DFT results

With r2SCAN+rVV10, we obtain for MgIn2S4 (space group P4122) (temperature: 300) a maximum directional lattice thermal conductivity at room temperature from the Boltzmann transport equation with r2SCAN of 6.19 W/(m·K), a κ$_L$ (avg., isotopically pure, 300 K, r2SCAN-BTE) of 5.65 W/(m·K), a four-phonon contribution to the total scattering rate of heat-carrying phonons at room temperature (dispersion-corrected r2SCAN) of 6.43 %, a phonon mean free path at 50% cumulative lattice thermal conductivity at room temperature (BTE, r2SCAN) of 203.7 nm, a κ$_L$ along a at room temperature (BTE, r2SCAN) of 5.37 W/(m·K) and a lattice thermal cond. κ$_{latt}$ ∥ b (T = 300 K, r2SCAN, Boltzmann eq.) of 5.37 W/(m·K). Calculations on tetragonal Ga$_2$GeS (space group I$\bar{4}$2d, no. 122) (temperature: 300) with DFT-r2SCAN yield a maximum directional lattice thermal conductivity at room temperature from the Boltzmann transport equation with r2SCAN of 9.32 W/(m·K), a κ$_L$ (avg., isotopically pure, 300 K, r2SCAN-BTE) of 9.47 W/(m·K), a relative weight of four-phonon processes in the scattering of heat-conducting phonons at room temperature (r2SCAN Boltzmann transport) of 7.9 %, a phonon mean free path at 50% cumulative lattice thermal conductivity at room temperature (BTE, r2SCAN) of 108.4 nm, a κ$_L$ along a at room temperature (BTE, r2SCAN) of 9.30 W/(m·K) and a lattice thermal cond. κ$_{latt}$ ∥ b (T = 300 K, r2SCAN, Boltzmann eq.) of 9.30 W/(m·K). With DFT-r2SCAN, we obtain for trigonal BaPtTeO$_6$ (space group P312, no. 149) a maximum directional lattice thermal conductivity at room temperature from the Boltzmann transport equation with r2SCAN of 10.46 W/(m·K). With DFT-r2SCAN, we obtain for Zn2Ge3O8 (space group P4332) a maximum directional lattice thermal conductivity at room temperature from the Boltzmann transport equation with r2SCAN of 10.88 W/(m·K). With DFT-r2SCAN, we obtain for orthorhombic Ba$_5$In$_4$Te$_4$S$_7$ (space group Imm2, no. 44) a maximum directional lattice thermal conductivity at room temperature from the Boltzmann transport equation with r2SCAN of 1.94 W/(m·K). With r2SCAN+rVV10, we obtain for stannite CuZn$_2$InSe$_4$ a maximum directional lattice thermal conductivity at room temperature from the Boltzmann transport equation with r2SCAN of 8.66 W/(m·K). With DFT-r2SCAN, we obtain for tetragonal MgAl$_2$Te$_4$ (space group I$\bar{4}$, no. 82) a maximum directional lattice thermal conductivity at room temperature from the Boltzmann transport equation with r2SCAN of 6.53 W/(m·K). With DFT-r2SCAN, we obtain for wolframite-type MgWO4 (space group P2/c) a maximum directional lattice thermal conductivity at room temperature from the Boltzmann transport equation with r2SCAN of 10.25 W/(m·K) and an increase in κ$_L$ from natural abundance to isotopically pure at room temperature in r2SCAN of 1.0 %. Calculations on ilmenite cadmium metatitanate with DFT-r2SCAN yield a maximum directional lattice thermal conductivity at room temperature from the Boltzmann transport equation with r2SCAN of 6.47 W/(m·K) and an increase in κ$_L$ from natural abundance to isotopically pure at room temperature in r2SCAN of 0.91 %. With DFT-r2SCAN, we obtain for monoclinic calcium metavanadate (CaV$_2$O$_6$) (space group C2/m, no. 12) a maximum directional lattice thermal conductivity at room temperature from the Boltzmann transport equation with r2SCAN of 6.68 W/(m·K). With DFT-r2SCAN, we obtain for wurtzite AlN (space group P63mc) a maximum directional lattice thermal conductivity at room temperature from the Boltzmann transport equation with r2SCAN of 341.64 W/(m·K) and an increase in κ$_L$ from natural abundance to isotopically pure at room temperature in r2SCAN of 0.1 %. With r2SCAN+rVV10, we obtain for rhombohedral Pb$_4$SnTe$_5$ (space group R$\bar{3}$m, no. 166) a maximum directional lattice thermal conductivity at room temperature from the Boltzmann transport equation with r2SCAN of 1.14 W/(m·K). Calculations on tetragonal LiCuO (space group I4/mmm, no. 139) with DFT-r2SCAN yield a maximum directional lattice thermal conductivity at room temperature from the Boltzmann transport equation with r2SCAN of 8.23 W/(m·K). Calculations on orthorhombic CdInSbTe (space group Pca2$_1$, no. 29) (temperature: 300) with r2SCAN+rVV10 yield a maximum directional lattice thermal conductivity at room temperature from the Boltzmann transport equation with r2SCAN of 3.94 W/(m·K), a κ$_L$ (avg., isotopically pure, 300 K, r2SCAN-BTE) of 3.62 W/(m·K), a relative weight of four-phonon processes in the scattering of heat-conducting phonons at room temperature (r2SCAN Boltzmann transport) of 22.0 %, a phonon mean free path at 50% cumulative lattice thermal conductivity at room temperature (BTE, r2SCAN) of 134.7 nm, a κ$_L$ along a at room temperature (BTE, r2SCAN) of 3.44 W/(m·K) and a lattice thermal cond. κ$_{latt}$ ∥ b (T = 300 K, r2SCAN, Boltzmann eq.) of 3.43 W/(m·K). With DFT-r2SCAN, we obtain for monoclinic Ba$_2$GeAs$_2$ (space group P2$_1$/c, no. 14) a maximum directional lattice thermal conductivity at room temperature from the Boltzmann transport equation with r2SCAN of 1.62 W/(m·K) and an increase in κ$_L$ from natural abundance to isotopically pure at room temperature in r2SCAN of 0.4 %. Calculations on rhombohedral Zn$_3$In$_2$Te$_6$ (space group R3, no. 146) with r2SCAN+rVV10 yield a maximum directional lattice thermal conductivity at room temperature from the Boltzmann transport equation with r2SCAN of 3.39 W/(m·K). With DFT-r2SCAN, we obtain for trigonal Mg$_2$HgF$_6$ (space group P$\bar{3}$1m, no. 162) a maximum directional lattice thermal conductivity at room temperature from the Boltzmann transport equation with r2SCAN of 4.86 W/(m·K). Calculations on tetragonal ordered Cd$_{0.2}$Zn$_{0.8}$S (space group I$\bar{4}$, no. 82) (temperature: 300) with DFT-r2SCAN yield a maximum directional lattice thermal conductivity at room temperature from the Boltzmann transport equation with r2SCAN of 14.48 W/(m·K), a κ$_L$ (avg., isotopically pure, 300 K, r2SCAN-BTE) of 14.77 W/(m·K), a relative weight of four-phonon processes in the scattering of heat-conducting phonons at room temperature (r2SCAN Boltzmann transport) of 15.3 %, a phonon mean free path at 50% cumulative lattice thermal conductivity at room temperature (BTE, r2SCAN) of 273.0 nm, a κ$_L$ along a at room temperature (BTE, r2SCAN) of 14.48 W/(m·K) and a lattice thermal cond. κ$_{latt}$ ∥ b (T = 300 K, r2SCAN, Boltzmann eq.) of 14.48 W/(m·K). With r2SCAN+rVV10, we obtain for monoclinic Cu$_2$ZnGeTe$_2$S$_2$ (space group C2, no. 5) a maximum directional lattice thermal conductivity at room temperature from the Boltzmann transport equation with r2SCAN of 7.19 W/(m·K). Calculations on tetragonal MgGa$_2$SiN$_4$ (space group I$\bar{4}$2m, no. 121) with DFT-r2SCAN yield a maximum directional lattice thermal conductivity at room temperature from the Boltzmann transport equation with r2SCAN of 88.98 W/(m·K). With DFT-r2SCAN, we obtain for monoclinic dysprosium sesquioxide a maximum directional lattice thermal conductivity at room temperature from the Boltzmann transport equation with r2SCAN of 4.57 W/(m·K). Calculations on alpha-spodumene (LiAlSi$_2$O$_6$) with DFT-r2SCAN yield a maximum directional lattice thermal conductivity at room temperature from the Boltzmann transport equation with r2SCAN of 6.48 W/(m·K). With DFT-r2SCAN, we obtain for zircon-type yttrium vanadate a maximum directional lattice thermal conductivity at room temperature from the Boltzmann transport equation with r2SCAN of 11.46 W/(m·K). Calculations on tetragonal ordered ZnSe$_{0.5}$S$_{0.5}$ (space group P$\bar{4}$m2, no. 115) with DFT-r2SCAN yield a maximum directional lattice thermal conductivity at room temperature from the Boltzmann transport equation with r2SCAN of 20.03 W/(m·K).